| compound | system | method | remark | log₁₀ of the net reaction rate per surface site (s⁻¹) at 150 °C, side reactions ignored | log₁₀ of the net reaction rate per surface site (s⁻¹) at 250 °C, side reactions ignored | log₁₀ of the net reaction rate per surface site (s⁻¹) at 350 °C, side reactions ignored | log₁₀ of the net reaction rate per surface site (s⁻¹) at 450 °C, side reactions ignored |
|---|---|---|---|---|---|---|---|
| Si0.5Ge0.5(100), with OH on each dimer's Si and H on its Ge, on alternate sides of the row | reaction BuSH → SBu* + H* (by S-H scission, opening one of the surface's Si-Ge bonds; BuSH = butanethiol), 1.22 nm² cell, gas at 10 Pa | transition-state theory on rev-vdW-DF2//r2SCAN+rVV10 | this method missed its lab check on sticking probabilities; one random arrangement of the alloy; the product can fall back, so it assumes a further step that takes 1 s | -7.7 | -7.5 | -8.5 | -9.2 |